Computed values

VASP (PBEsol) gives strained Si with [Ga] = 1×10¹⁷ cm⁻³ and ε = +0.6% (remark: the next with an even envelope) a separation from the next energy level of 30.0 meV.
HSE06 predicts that monoclinic Cu2InO4Sc [P2/m] has a calculated min. direct gap of 2.86 eV.
r2SCAN gives the (10-12) surface of BaPtCu [P63/mmc] a workfunction of 3.0 eV.
RPBE gives the (103) surface of SmAg2Ge2 [I4/mmm] a RPBE energy barrier for dissociative chemisorption of H2(g) of 0.66 eV, a dissociative chemisorption energy of H2 with fragments on neighbouring sites at the RPBE level of 0.37 eV and an E_TS for H2 dissociation in RPBE of 0.66 eV.